First-principles data

When AuTa5 in P2/m, monoclinic is calculated with r²SCAN, the a is 3.432 Å, the lattice constant b is 4.614 Å, the cell length c is 6.949 Å, the volumetric mass density is 17.16 g/cc, the mean nearest-neighbour distance is 2.821 Å and the average distance from Au to its 14 nearest neighbors is 3.038 Å.
When AuCs2I in P4/mmm, tetragonal is calculated with HSE (remark: without LO-TO splitting), the maximum zone-center phonon frequency (no LO-TO splitting) is 67 cm-1.
When Zr2NbCo2 in Immm is calculated with HSE (remark: without LO-TO splitting), the maximum zone-center phonon frequency (no LO-TO splitting) is 252 cm-1.
We ran vdW-DF2 on ordered Ba0.8Ca0.2Te in I4/mmm, tetragonal and found that its ΔE_f is -1.86 eV per atom.
When Al2AsB2PSb2 in C2, monoclinic is calculated with r²SCAN-L, the mean atomic volume is 19.9 Å3/atom.
We ran r²SCAN on HgMn3STe3 in Amm2 (on the lattice of HgZn3STe3) (remark: without LO-TO splitting) and found that its maximum zone-center phonon frequency (no LO-TO splitting) is 318 cm-1.
We ran PET-OMat-S (machine-learned potential) on Hg4Mg2SSe5 in Cm, monoclinic and found that its bulk modulus is 44 GPa.
When Au2CdGeSSeTe2 in Cm, monoclinic is calculated with rev-vdW-DF2, the mean atomic volume is 28.1 Å3/atom.